First-principles data

formula	system	theory	remark	areal density of contacts from the film's O to the electrode's Ti [per nm²]	shortest length of contacts from the film's O to the electrode's Ti [Å]	mean length of contacts from the film's O to the electrode's Ti [Å]	areal density of contacts from the film's Hf to the electrode's Ti [per nm²]	shortest length of contacts from the film's Hf to the electrode's Ti [Å]	mean length of contacts from the film's Hf to the electrode's Ti [Å]
ferroelectric o-phase (Pca21) Hf₀.₅Zr₀.₅O₂ (001) layer between two grounded Ti-terminated TiN (111) contacts	4 cation planes thick, ordered alloy, rock-salt TiN strained to fit the film, abrupt single-domain model, polarization counted from cubic fluorite, polarity named as it started, at the interface that the polarization points toward	r²SCAN+rVV10	not checked against measurements; the film didn't stay uniform, so its phase and any polarization are only the starting ones; the film reconstructed here	22.7	2.08	2.18	12.6	2.87	3.27
a shorted capacitor of polar (Pca21) Hf0.5Zr0.5O2 (001) between Ti-ended TiC(111) electrodes	8 cation planes thick, ordered alloy, rock-salt TiC strained to fit the film, abrupt single-domain model, polarization counted from cubic fluorite, at the interface that the polarization points away from	r²SCAN+rVV10	not checked against measurements; the film became distorted at an interface	22.7	2.09	2.17	11.4	2.95	3.37